{"compound": "monoclinic C8H22N2O7", "space_group": "P21, no. 4", "method": "r²SCAN+rVV10", "N 2p orbital occupancy per atom": 3.8, "nitrogen 2p band centre (filled states only, valence band top at zero) [eV]": -6.04}
{"compound": "Sr2Rh4Sn3As", "space_group": "P-4m2", "method": "r2SCAN", "As 4s orbital occupancy per atom": 1.7, "As 4s-band center vs. EF (occupied states) [eV]": -11.45, "As 4p orbital occupancy per atom": 3.7, "As 4p-band center vs. EF (occupied states) [eV]": -3.64}
{"compound": "trigonal BiB2O4F", "space_group": "P32, no. 145", "method": "r2SCAN", "O 2p orbital occupancy per atom": 4.9, "oxygen 2p band centre (filled states only, valence band top at zero) [eV]": -3.11, "F 2p orbital occupancy per atom": 5.6, "fluorine 2p band centre (filled states only, valence band top at zero) [eV]": -3.92}
{"compound": "Y3GeN2", "space_group": "P63/mmc", "method": "r2SCAN", "N 2p orbital occupancy per atom": 4.1, "N 2p-band center vs. EF (occupied states) [eV]": -3.53}
{"compound": "orthorhombic Zr6MoIr5 intermetallic", "space_group": "Cmmm, no. 65", "method": "r2SCAN", "Zr 4d orbital occupancy per atom": 3.0, "Zr 4d-band center vs. EF (occupied states) [eV]": -3.28, "Mo 4d orbital occupancy per atom": 5.5, "Mo 4d-band center vs. EF (occupied states) [eV]": -1.96, "Ir 5d orbital occupancy per atom": 8.0, "Ir 5d-band center vs. EF (occupied states) [eV]": -3.55}
{"compound": "triclinic (NH4)2Ni(H2P2O7)2·2H2O", "space_group": "P-1, no. 2", "method": "r²SCAN+U+rVV10", "N 2p orbital occupancy per atom": 4.2, "nitrogen 2p band centre (filled states only, valence band top at zero) [eV]": -6.97, "H 1s orbital occupancy per atom": 0.4, "hydrogen 1s band centre (filled states only, valence band top at zero) [eV]": -7.24, "Ni 3d orbital occupancy per atom": 8.2, "nickel 3d band centre (filled states only, valence band top at zero) [eV]": -1.69}
{"compound": "hexagonal RhPdSn intermetallic", "space_group": "P63/mmc, no. 194", "method": "r2SCAN", "Sn 5p orbital occupancy per atom": 2.5, "Sn 5p-band center vs. EF (occupied states) [eV]": -4.04}
{"compound": "Ba2Ga3Te6O16F5", "space_group": "P4/mbm", "method": "r2SCAN", "Ba 5p orbital occupancy per atom": 5.9, "barium 5p band centre (filled states only, valence band top at zero) [eV]": -10.26, "Ga 4s orbital occupancy per atom": 0.5, "gallium 4s band centre (filled states only, valence band top at zero) [eV]": -6.41, "Ga 4p orbital occupancy per atom": 0.7, "gallium 4p band centre (filled states only, valence band top at zero) [eV]": -4.39}
{"compound": "trigonal Ba2IrGa6 intermetallic", "space_group": "P-3m1, no. 164", "method": "r2SCAN", "Ga 4p orbital occupancy per atom": 2.2, "Ga 4p-band center vs. EF (occupied states) [eV]": -2.78}
{"compound": "cubic Fr2AgInF6 (francium silver indium fluoride)", "space_group": "Fm-3m, no. 225", "method": "r2SCAN", "Ag 4d orbital occupancy per atom": 10, "silver 4d band centre (filled states only, valence band top at zero) [eV]": -0.75, "In 5s orbital occupancy per atom": 0.5, "indium 5s band centre (filled states only, valence band top at zero) [eV]": -5.94, "In 5p orbital occupancy per atom": 0.6, "indium 5p band centre (filled states only, valence band top at zero) [eV]": -4.69}
{"compound": "tetragonal La2Au2Sn intermetallic", "space_group": "P4/mbm, no. 127", "method": "r2SCAN", "La 5d orbital occupancy per atom": 2.2, "La 5d-band center vs. EF (occupied states) [eV]": -2.66, "La 4f orbital occupancy per atom": 0.2, "La 4f-band center vs. EF (occupied states) [eV]": -2.20, "Au 5d orbital occupancy per atom": 9.5, "Au 5d-band center vs. EF (occupied states) [eV]": -5.13}
{"compound": "Zr9S2", "space_group": "I41/amd", "method": "r2SCAN", "Zr 4d orbital occupancy per atom": 3.1, "Zr 4d-band center vs. EF (occupied states) [eV]": -1.34, "S 3p orbital occupancy per atom": 4.4, "S 3p-band center vs. EF (occupied states) [eV]": -5.84}